[r2SCAN on HSE06 geometries] alpha-quartz germanium oxide (P3121), B incorporated on the Ge sublattice (BGe), charge +1, spin 1, about C1 symmetry, nucleus: Ge with 4 O at 1.72 to 1.83 Å, 4.13 Å from the atom with the most spin (remark: a lower, rearranged state exists): ⁷³Ge quadrupolar coupling constant = -35.4 MHz, local spin population from Voronoi analysis = -0.009 electrons